Compound  Symmetry  Functional  Calculated smallest direct gap [eV]
orthorhombic HgRbTe3Y  Cmcm, #63  HSE06  1.68
orthorhombic CaF6Th  Cmmm, #65  HSE06  9.07